DFT results

At the GGA-PBEsol level, a Hf-on-Ti substitution in TiAg3 (space group Pm-3m) (12.5% Hf-doped) shows an a-axis length of 4.092 Å, an avg. dopant–NN distance (12 neighbors) of 2.904 Å and a ΔV/V (per-atom volumes) of 0.838 %.